Calculations on an O vacancy with added H near the interface of amorphous La2O3 on amorphous SiO2 (1.8 Å into the amorphous La2O3 from interface 1) with r²SCAN (remark: one site in one model; the glass itself may hold the carrier; a lower electronic state wasn't relaxed; the same calculation in HSE06 missed its lab check) yield a (0/-1) charge transition level above the VBM of amorphous La2O3 of 3.58 eV.